amorphous In-Ga-Zn oxide (In:Ga:Zn = 2:1:3), Zn atom (neighbours O at 1.91, 1.97, 1.97 and 2.07 Å; nearest metal Zn at 2.78 Å; 2.85 Å from the defect) at interstitial H (charge 0; as H on metal; nearest metals Zn at 1.7 Å, In at 2.0 Å, Zn at 2.8 Å, Zn at 2.9 Å and Zn at 3.0 Å) | DFT (r2SCAN) (remark: a learned potential made the glass; the structure isn't a minimum in HSE06; this form is never the stable one in HSE06) | s contribution to the local spin moment in the PAW sphere: -0.001 electrons | p-electron spin moment of the atom within its PAW sphere: -0.001 electrons | net spin of d character in the atom's projector augmented-wave sphere: 0.001 electrons